Q: What does HSE06 hybrid DFT give for BaMg2Zn2 (I4/mmm)?
A: The average DOS within approximately ±0.2 eV of the Fermi level is 0.627 states/eV per atom.

Task: estimate the r2SCAN meta-GGA result for Si₂Al₃ (R-3m).
Answer: average DOS within approximately ±0.2 eV of the Fermi level 0.360 states/eV per atom, direction-averaged Drude plasma frequency 12.07 eV, in-plane Drude plasma frequency 12.36 eV, Drude plasma energy ħω_p along the c axis 11.48 eV, product of resistivity and electron mean free path, averaged over directions 5.325 10⁻¹⁶ Ω m² and basal-plane resistivity scaling figure of merit (ρ0λ) 5.094 10⁻¹⁶ Ω m²

Task: estimate the HSE06 hybrid DFT result for intermetallic ScZn₅ (F-43m).
Answer: average DOS within approximately ±0.2 eV of the Fermi level 0.345 states/eV per atom, elastic tensor component C11 72.79 GPa, elastic tensor component C12 78.81 GPa and elastic tensor component C44 44.88 GPa

Task: estimate the DFT (PBEsol) result for L12 InPt₃ (Pm-3m) (+2.4% uniaxial strain along [001]).
Answer: average DOS within approximately ±0.2 eV of the Fermi level 0.761 states/eV per atom, mean Fermi velocity ⟨vF⟩ 3.863 10⁵ m/s, energy relative to the unstrained structure 4.987 meV atom⁻¹ and σ (uniaxial, tension positive) 4.026 GPa

Q: What does r2SCAN meta-GGA give for intermetallic Cu₂Ni (Cmcm) (on the lattice of Cu2Al)?
A: The average DOS within approximately ±0.2 eV of the Fermi level is 0.535 states/eV per atom, the direction-averaged Drude plasma frequency is 4.747 eV and the product of resistivity and electron mean free path, averaged over directions is 11.37 10⁻¹⁶ Ω m².

Task: estimate the r2SCAN+rVV10 result for intermetallic Zr₄Cr (R-3m).
Answer: average DOS within approximately ±0.2 eV of the Fermi level 0.889 states/eV per atom

Task: estimate the SCAN result for intermetallic MgPtCu₂ (P4/mmm).
Answer: average DOS within approximately ±0.2 eV of the Fermi level 0.199 states/eV per atom and mean Fermi velocity ⟨vF⟩ 8.922 10⁵ m/s

Q: What does r2SCAN meta-GGA give for WVCN (Pmn2₁) (on the lattice of NbWCN)?
A: The average DOS within approximately ±0.2 eV of the Fermi level is 0.122 states/eV per atom.

Task: estimate the PBEsol+SOC result for intermetallic TaAg₂ (Cmcm).
Answer: average DOS within approximately ±0.2 eV of the Fermi level 0.663 states/eV per atom

Task: estimate the r2SCAN meta-GGA result for L12-ordered CoNi₃ (+0.8% biaxial strain in the (001) plane) (remark: doubtful: the cells may be in different spin or electronic states, so their differences needn't come from the stated change).
Answer: average DOS within approximately ±0.2 eV of the Fermi level 1.131 states/eV per atom, mean Fermi velocity ⟨vF⟩ 2.738 10⁵ m/s, degree of spin polarisation around EF -76.98 %, largest atomic spin magnetic moment 2.040 Bohr magnetons, energy relative to the unstrained structure 0.699 meV atom⁻¹ and mean biaxial stress (tension positive) -1.346 GPa
When unstrained CoNi3 (Fm-3m) is measured, the ordered moment is 1.9 μB (for Co, neutron diffraction).

Q: What does DFT (PBEsol) give for AlGa₄N₂As₃ (R3m)?
A: The average DOS within approximately ±0.2 eV of the Fermi level is 0.118 states/eV per atom.

Task: estimate the DFT (PBEsol) result for titanium telluride (Ti₃Te) (P6₃/mmc).
Answer: average DOS within approximately ±0.2 eV of the Fermi level 1.303 states/eV per atom and energy difference ΔE with respect to the Pm-3n phase 85.69 meV atom⁻¹